SnPF7 (P1, no. 1)
functional: DFT-r2SCAN
remark: signs depend on the cell's orientation
second-order non-linear optical coefficient d11: 0.34 pm/V
second-order non-linear optical coefficient d33: 0.21 pm/V
second-order non-linear optical coefficient d32: -0.16 pm/V
second-order non-linear optical coefficient d22: -0.13 pm/V
second-order non-linear optical coefficient d13: -0.13 pm/V
second-order non-linear optical coefficient d16: 0.11 pm/V

SrAsO3 (P1)
functional: DFT-r2SCAN
remark: signs depend on the cell's orientation
second-order non-linear optical coefficient d23: -0.53 pm/V
second-order non-linear optical coefficient d16: -0.22 pm/V
second-order non-linear optical coefficient d11: 0.19 pm/V
second-order non-linear optical coefficient d32: 0.07 pm/V